r2SCAN+rVV10 run on InSnF3 (Cmc21) finished: formation energy = -2.16 eV/atom